When CdNiLa2O6 (space group R-3) (R-3 atomic arrangement with 50% mixed pairs) is calculated with PBE0 (remark: doubtful: it includes the strain energy of another functional's geometry), the E − E(R-3 order, 57% unlike pairs) is 68.28 meV/atom.